Computed values

- LiRb2AsO4 in Cmc2_1, #36: r2SCAN electron density of states mass 0.47 m_e, effective density of conduction states at 300 K 8e+18 per cm³, distance to the next conduction band 1.74 eV, hole mass 5.2 m_e, hole density of states mass 6.4 m_e, effective density of valence states at 300 K 4e+20 per cm³
- potassium pentafluoromanganate(III) in C2/c, #15: r²SCAN+U electron density of states mass 11 m_e, effective density of conduction states at 300 K 9.1e+20 per cm³, distance to the next conduction band of its spin 1.98 eV, hole mass 5.2 m_e, hole density of states mass 10 m_e, effective density of valence states at 300 K 8e+20 per cm³
- indium selenide (In2Se5) in I4/m, #87: r²SCAN+rVV10 bulk modulus 28 GPa
- CsK2InAs2 in Ibam: r²SCAN+rVV10 mean Bader basin volume (Cs) 41.6 Å³, mean Bader basin volume (K) 26.0 Å³, mean Bader basin volume (In) 22.7 Å³, mean Bader basin volume (As) 49.1 Å³
- lanthanum monotelluride in P6_3/mmc, #194: r²SCAN+rVV10 states at Fermi level with spin-orbit coupling 0.62 per eV per atom
- silver bismuth indium selenide (AgBi2InSe5) in Cmc2_1, #36: r²SCAN+rVV10 mean Bader basin volume (Ag) 22.5 Å³, mean Bader basin volume (Bi) 26.2 Å³, mean Bader basin volume (In) 17.6 Å³, mean Bader basin volume (Se) 30.4 Å³
- GdPd2Ga intermetallic in Pnma, #62: r2SCAN bulk modulus 115 GPa
- La4Zn3In5 intermetallic in Pm, #6: r2SCAN resistivity times mean free path along worst axis 54.7 ×10⁻¹⁶ Ω m²
- BiP in C2/m: r²SCAN+rVV10 interband ε2 (0.5 eV) 5.7, interband ε2 (0.75 eV) 13, interband ε2 (1 eV) 15, interband ε2 (1.25 eV) 14, interband ε2 (1.5 eV) 15, interband ε2 (2 eV) 19
- scandium vanadium oxide (Sc2VO5) in Pna2_1, #33: r²SCAN+U shifted to the HSE06 gap calculated onset above band gap 0.15 eV, onset of direct absorption at 10 per μm 2.81 eV, direct absorption at 589 nm 0.00 per μm, efficiency of an ideal solar cell 0.5 μm thick by direct absorption 10.2 %
- potassium indium chloride (K3InCl6) in P2_1/c, #14: r²SCAN+SOC valence spin splitting 0.00 meV, valence spin splitting coefficient α 0.00 eV Å, conduction spin splitting 0.00 meV, conduction spin splitting coefficient α 0.00 eV Å
- IrTl2Br2Cl4 in C2/m, #12: r²SCAN+rVV10 volume 26.1 Å³ per atom